When Ba2TaMoO6 in Fm-3m is calculated with r2SCAN+U, the volume per atom is 13.9 Å³ per atom.

We ran the study of adsorption in HSE06 (starting from r2SCAN+D4's structures) on the (001) surface of Ag5Al3F14 in P4/mnc (slab: large) and found that its energy of adsorption of CO from the Heyd–Scuseria–Ernzerhof (HSE06) functional is -0.69 eV.